First-principles data

Compound & Case & Method & Remark & O 1s XPS binding energy referred to the vacuum level of the surface before adsorption and calibrated to a single measured peak [eV] & ΔBE(O 1s) vs. the substrate peak [eV] & O 1s BE shift from the substrate line (initial-state part only) [eV] & Final-state contribution to the O 1s core-level shift relative to the substrate peak [eV] \\
\hline
α-cristobalite SiO2(101) with 4.9 single silanols per nm² & O atom (in C4H15HfN2O3Si; bonded to H and Hf; one of 2 alike) of the adsorbed product of the step Hf-O-H* + SiH(NMe2)3 → Hf-O-SiH(NMe2)2* + HNMe2 (earlier: HfCl4 binds at O-H and loses Cl as HCl, then H2O replaces the grafted group's Cl with OH, releasing HCl (three times)), coverage 0.61 per nm² & r2SCAN ΔSCF on r2SCAN+rVV10 geometries & its lab check passed, but had no case like this; the product may have lower forms & 537.59 & -0.38 & -0.39 & 0.01 \\